DFT results

At the RPBE//r2SCAN+rVV10 level, the etch step (*Ge)GeH(OH)2 + HCl(g) → *GeH + GeHCl(OH)2(g) (HCl breaking the last Ge-Ge back bond) on (111)-oriented germanium in which every top surface atom carries one H atom (supercell cross-section 1.25 nm²) (remark: r2SCAN+rVV10 missed its lab check on barriers) shows a reaction barrier measured from the adsorbed initial state of 1.62 eV, an E(TS) − E(separated reactants) of 1.54 eV and a reverse barrier from the adsorbed products of 1.83 eV.